| Compound | Space group | System | Method | Calculated bandgap energy [eV] |
|---|---|---|---|---|
| AlNi4Hf2Mg | P-3m1 | biaxially strained by +1% in the (10-10) plane, cell otherwise fixed | mBEEF | 0.0 |
| ZnNiPt2 | I4/mmm | FM | HSE06 | 0.0 |
| CuBaSbTe3 | P21/m | - | r2SCAN0 | 1.9 |
| SnNi7 | Fm-3m | P = 1.5 GPa | PBEsol+DMFT | 0.0 |
| Al2CuNiRu2 | P4mm | P = 20 GPa | rev-vdW-DF2 | 0.0 |
| Ag2SiS3 | P21/c | +3% uniaxial strain parallel to [010] | ωB97X | 7.3 |
| Mo6TaNb2 | C2/m | - | r2SCAN-L | 0.0 |
| AlIn4P4Sb | Imm2 | (001) in-plane biaxial strain of -3% | LAK | 0.6 |